At the r²SCAN level, La2SbO2 in I4/mmm shows an unscreened intraband plasma energy of 4.06 eV, a lowest of the three principal unscreened plasma energies of 0.19 eV, a lowest-energy plasmon of 2.01 eV, a width of the transparent region above the plasmon frequency of 0.75 eV, a solar absorptivity of the opaque material of 54 % and a visible light transmission (VLT) through a 10 nm film of 95 %.
At the r²SCAN level, ZnRuY2 in P4/mmm, tetragonal shows an unscreened intraband plasma energy of 5.08 eV, a lowest of the three principal unscreened plasma energies of 5.03 eV, a lowest-energy plasmon of 12.34 eV, a quasi-static Q_LSPR (−ε1/ε2) at 633 nm of 0.04, a solar absorptivity of the opaque material of 43 % and a visible light transmission (VLT) through a 10 nm film of 30 %.